Task: estimate the r²SCAN+rVV10 result for Mo replacing Si (Mo_Si) in stannite Cu2ZnSiTe4 [I-42m] (1 of 5 replaced).
Answer: net μ_spin per cell 2 Bohr magnetons and largest local magnetic moment (spin contribution) 1.610 Bohr magnetons

Q: What does DFT-PBEsol give for NaMg2AlS4 [I-42m] (remark: doubtful)?
A: The hole effective mass (harmonic mean over directions) is 1.735 m₀.

Task: estimate the DFT-HSE06 result for a (11-20) thin film of Ni2AgIn2 (≈9 Å thick, Ag → Pd substitution at the outermost Ag sites).
Answer: computed bandgap energy 0.00 eV

Q: What does PBEsol+DMFT give for the (110) surface of MoMnAs [F-43m] (thickness t = 7.9 Å)?
A: The max. long-lived d moment (PM state) is 1.167 Bohr magnetons, the largest instantaneous d-shell magnetic moment is 2.302 Bohr magnetons and the quasiparticle mass renormalization is 1.840.

Task: estimate the DFT-r2SCAN result for the (010) surface of FeNi5 [Cmmm] (thickness t = 15.6 Å).
Answer: workfunction 4.66 eV

Task: estimate the DFT-PBEsol result for a neutral Se vacancy (site 1 of 3) in Pb8S3Se3Te2 [Pm] (32-atom cell, from the pure elements).
Answer: energy of formation 2.15 eV

Task: estimate the DFT-r2SCAN result for the (11-20) surface of PdNi6 [R-3m] (thickness t = 5.0 Å).
Answer: net spin moment 0.75 μ_B/atom

Task: estimate the HISS result for Te substituting for S (next to 1 Mg and 3 Zn) in MgZn2S2Se [Cm] (1 in 12).
Answer: computed largest spacing between adjacent energy levels near the Fermi level 3.537 eV and computed E_gap (HOMO-LUMO) 3.537 eV

Q: What does HSE06+D3(BJ) give for a sheet of ZrTeHI [R3m] (1 layer) (remark: doubtful)?
A: The electron affinity is 2.50 eV.

Task: estimate the r²SCAN+D3(BJ)+SOC result for In7GaAs6Sb2 [Pm].
Answer: ΔE_f -0.31 eV atom⁻¹

Task: estimate the DFT-HSE06 result for Ba3CaTe4 [Cmmm].
Answer: computed bandgap energy 2.26 eV

Task: estimate the DFT-r2SCAN result for a neutral Al-on-Co antisite (Al_Co) in Hf3RhCo2Al3 [P31m] (27-atom supercell).
Answer: D(E) averaged from about 0.4 eV below to about 0.4 eV above E_F 0.517 states/eV per atom

Q: What does PET-OMat-S (machine-learned potential) give for ordered Hf0.5Ti0.5NbGe [I4mm]?
A: The ΔE_f is -0.55 eV atom⁻¹.

Q: What does DFT-PBEsol give for Hf3Fe [Cmcm]?
A: The V/N is 18.7 Å³/atom.

Q: What does MACE-MPA-0+D3(BJ) (machine-learned potential) give for the (100) surface of Al2MoO6 [P42/mnm] (4.5 Å film)?
A: The surface formation energy is 1.26 J m⁻².

Q: What does mBEEF give for P substituting for C (site 2 of 2) in AgC2O2 [P21/c] (6.25% P)?
A: The net μ_spin per cell is 1 Bohr magnetons and the largest local magnetic moment (spin contribution) is 0.206 Bohr magnetons.